gaseous Hf(vinyl)(OMe)3⁻, doublet, anion of: trimethoxo(vinyl)hafnium
functional: ωB97X-D3(BJ)
remark: the ion is at best metastable
zero-point energy: 4.454 eV

N on O's site near the interface of amorphous Al2O3 on amorphous InGaZnO4, 6.5 Å into the amorphous InGaZnO4 from interface 1
functional: HSE06
remark: one site in one model; a metastable level; the glass itself may hold the carrier; includes a wider rearrangement of the stack; its depth differs with its charge; this method missed its lab check
transition level above valence band of amorphous InGaZnO4 (+2/+1): 2.58 eV

cyclo[C(CO)CHCHCHCH] adsorbed on Rh(211)
functional: r2SCAN+rVV10//rev-vdW-DF2
remark: the same calculation in rev-vdW-DF2 missed its lab check on binding energies; the slab's lower magnetic state isn't used
harmonic free energy of adsorption at 10 Pa (200 °C): -2.82 eV
harmonic free energy of adsorption at 10 Pa (300 °C): -2.51 eV
harmonic free energy of adsorption at 10 Pa (400 °C): -2.20 eV

otherwise H-covered Si(001)-2×1, reaction Si2H6(g) → SiH3* + SiH3* (dissociative adsorption) at the two atoms of one dimer (bare Si and bare Si), 2.36 nm² cell
functional: transition-state theory on HSE06-D3(BJ)//r2SCAN+rVV10 with a ωB97M-V cluster correction
remark: r2SCAN+rVV10 missed its lab check on barriers
log10 of the rate constant of crossing the barrier in s⁻¹ (from the adsorbed state, 800 °C): 9.6
log10 of the rate constant of crossing the barrier in s⁻¹ (from the adsorbed state, 1000 °C): 10.1